Computed values

We ran PET-OMAD-S (machine-learned potential) on InGa2AlP2As2 (space group Pm, no. 6) and found that its ΔH_mix relative to Ga3AlP2As2 (Pm) and In3AlP2As2 (Pm) is 15.73 meV/atom.